[r2SCAN] Hf2PtN (space group Cmcm), (010) surface: work function Φ = 4.58 eV